Simulation summary

crystal	space group	system	method	valence band maximum below the vacuum level [eV]
TiSnS4(010) slab	P21/c	9.2 Å film	HISS	6.2